compound & symmetry & case & functional & remark & result \\
\hline
AgCu$_{2}$S$_{4}$Sb & I$\bar{4}$2m & - & r²SCAN & - & V/N 20.8 Å3/atom \\
holmium oxysulfate & C2/c & - & BSE on r2SCAN & - & linear dichroism at the O 1s absorption edge 3.32 Mb; BSE depth of the lowest-energy O K-edge XAS peak below the CBM 1.9 eV \\
KScS2 & R-3m & - & r2SCAN+rVV10 & - & E$_{form}$ -2.06 eV atom⁻¹ \\
Fe$_{3}$Ni & Cmmm & - & r2SCAN+DMFT at 600 K with a fixed double counting, paramagnetic, with an assumed rate for phonons & - & DMFT resistivity at 600 K 69 μΩ-cm; S (DMFT, 600 K) 2 μV K⁻¹ \\
CSeTi$_{2}$ & P6$_{3}$/mmc & - & r²SCAN & - & E$_{form}$ -1.22 eV atom⁻¹ \\
CaCu2O3 & Cmmm & temperature: 300, mass of: Ca, mass: 87.6 & Boltzmann equation in r2SCAN+U, with Ca's mass set to 87.6 & without scattering by spins & average lattice thermal conductivity at 300 K (BTE, r2SCAN+U) with the atomic mass of one element changed 5.16 W/m-K; lattice thermal conductivity along the most conductive direction at 300 K from the Boltzmann transport equation (r2SCAN+U, atomic mass of one element changed) 6.81 W/m-K; lattice thermal conductivity along the least conductive direction at 300 K (BTE, r2SCAN+U, atomic mass of one element modified) 3.92 W/m-K; r²SCAN+U Boltzmann-transport phonon thermal conductivity anisotropy factor (maximum/minimum) at 300 K with one element's atomic mass altered 1.74; isotopically pure κ$_{lat}$ at 300 K (orientational average, phonon BTE, r²SCAN+U, mass substitution on one element) 5.19 W/m-K; a-axis lattice thermal conductivity at 300 K (BTE, r2SCAN+U, atomic mass of one element modified) 6.81 W/m-K \\
OSc$_{6}$Sn$_{2}$ & P$\bar{3}$m1 & - & r²SCAN & - & V/N 19.9 Å3/atom \\
As$_{4}$Ga$_{4}$HgS & R3m & - & HSE & - & E$_{form}$ -0.43 eV atom⁻¹ \\
CdSSe$_{4}$Zn$_{4}$ & I$\bar{4}$ & temperature: 300 & r²SCAN & - & κ$_{L}$ along the highest-κ direction at 300 K (r2SCAN, BTE) 7.85 W/m-K; isotopically pure average lattice thermal conductivity at 300 K (r2SCAN, BTE) 7.75 W/m-K; fractional four-phonon contribution to the inverse lifetime of heat-carrying phonons at 300 K from Boltzmann transport theory at the r2SCAN level 11.6 %; r2SCAN BTE mean free path Λ$_{50}$ at 50% thermal conductivity accumulation at 300 K 203.8 nm; lattice contribution to the thermal conductivity along a at 300 K (Boltzmann transport, r2SCAN functional) 7.85 W/m-K; r2SCAN lattice thermal conductivity κ$_{L}$ in the b direction at 300 K from the phonon Boltzmann equation 7.85 W/m-K \\
SbTe$_{2}$ & P$\bar{3}$m1 & - & r2SCAN+rVV10 & - & net magnetization 0.00 Bohr magnetons per atom \\
C$_{3}$N$_{4}$Ti$_{8}$ & C2/m & - & r2SCAN with the coupling to phonons & - & Sommerfeld coefficient γ (r2SCAN, SOC-corrected where applicable) 11.76 mJ/(mol K²) \\
Cd$_{2}$Cl$_{7}$Na$_{3}$ & Cmc2$_{1}$ & (010)-oriented surface & r²SCAN & - & surface formation energy 0.26 J/m² \\
CaTi(BO3)2 & R-3 & temperature: 300 & Boltzmann equation in r2SCAN & - & κ$_{l}$,avg (300 K, phonon BTE, r2SCAN) 8.89 W/m-K; lowest directional κ$_{L}$ at 300 K (r2SCAN) 6.38 W/m-K; lattice thermal conductivity anisotropy ratio κ$_{max}$/κ$_{min}$ at 300 K (BTE, r2SCAN) 1.59; mean phonon Γ/ω at 300 K (r2SCAN BTE) 1.52 %; Wigner coherence term as a fraction of the total lattice thermal conductivity at 300 K (r2SCAN, Boltzmann transport) 4.32 % \\
K3Pd2O4 & Cmcm & - & r²SCAN & - & calculated band-gap energy 0.00 eV \\
N$_{3}$PSi & P2$_{1}$ & - & r²SCAN & - & E$_{form}$ -0.81 eV atom⁻¹ \\
Ga$_{5}$Ta$_{6}$ & P6$_{3}$/mmc & - & r2SCAN, with independent particles & - & imaginary part of the film's refractive index at 193 nm 2.35; film RI at 193 nm 2.16; thickness needed to block 193 nm light to OD 3 44 nm \\
Ge$_{3}$O$_{8}$Sr$_{2}$ & C2/m & - & a calculation of effective masses (r2SCAN on HSE06's structure, without spin-orbit coupling) & - & energy separation to the next band at the valence band maximum 0.36 eV \\
Pb2CrO5 & C2/m & (110) surface, no spin & r²SCAN & - & ionization energy 5.80 eV \\
NiO$_{10}$P$_{2}$Ti$_{2}$ & P2$_{1}$/c & - & r2SCAN+U & - & E$_{form}$ -2.71 eV atom⁻¹ \\
SnSr$_{2}$ & Pnma & temperature: 900, bands: hse06, doping: 20 & Boltzmann transport with scattering in proportion to the density of states (r2SCAN's bands fitted to HSE06's, with spin-orbit coupling) & - & thermopower at 900 K for electron doping of 10²⁰ cm⁻³ in the DOS scattering model -82 μV K⁻¹; thermopower at p = 10²⁰ cm⁻³ and T = 900 K with a scattering rate proportional to the density of states 140 μV K⁻¹ \\
Sr2GeN2 & Cmce & - & r2SCAN+rVV10 & - & crystal density 4.94 g cm⁻³; formation energy with respect to competing phases 8 meV/atom; E$_{coh}$ 4.38 eV atom⁻¹; electronic density of states at the Fermi level N(E$_{F}$) 0.05 per eV per atom \\
Cu$_{2}$HfIn & Fm$\bar{3}$m & - & G0W0 from r2SCAN & - & G0W0 electron lifetime at 2 eV 7.4 fs; λ$_{IMFP}$ of electrons at an energy of 2 eV (G0W0) 3.2 nm; λ$_{IMFP}$ of electrons at an energy of 5 eV (G0W0) 1.05 nm; inelastic lifetime τ of 2 eV holes in the G0W0 approximation 13.8 fs; G0W0 hole inelastic mean free path at 2 eV 8.4 nm \\
monoclinic Pr$_{2}$Rh$_{2}$Cu & C2/c, #15 & - & r²SCAN & - & E$_{form}$ -0.53 eV atom⁻¹ \\
orthorhombic O$_{5}$TiY$_{2}$ & Pnma & element: O, site: O2 & the Bethe-Salpeter equation for an X-ray absorption spectrum (on r2SCAN's bands) & at one of O's 5 sites & Bethe–Salpeter O 1s photoabsorption cross section at the lowest-energy peak 1.30 Mb \\
In$_{2}$Sc$_{3}$Te$_{6}$ & C2/m & - & the bands' velocities (r2SCAN, with PBEsol's spin-orbit correction) & - & unscreened plasma frequency (r2SCAN, spin-orbit corrected where applicable) 2.14 eV \\
CaGe$_{2}$Ru$_{2}$ & I4/mmm & - & r²SCAN & - & bulk elastic modulus 113 GPa \\
dicalcium aluminate & Ima2 & wavelength: 193, thickness: 2000, diameter: 80, bias: 5, gap: G0W0, bands: semilocal & G0W0 from r2SCAN, without spin-orbit coupling & - & calculated bandgap of the photodiode absorber 6.40 eV \\
Co$_{3}$Sc$_{2}$Si$_{5}$ & Ibam & (021)-oriented surface & r²SCAN & - & E$_{vac}$ − E$_{F}$ 4.52 eV \\
Rh$_{5}$Sn & Cmmm & - & r²SCAN & - & V/N 14.7 Å3/atom \\
Lu$_{5}$Ni$_{2}$Pb & I4/mcm & - & r²SCAN & - & bulk elastic modulus 68 GPa \\
IrLa$_{3}$Sn & Pnma & (103)-oriented surface & r²SCAN & - & E$_{vac}$ − E$_{F}$ 2.56 eV \\
BaCd$_{4}$Er & P6/mmm & - & r²SCAN & - & E$_{form}$ -0.38 eV atom⁻¹ \\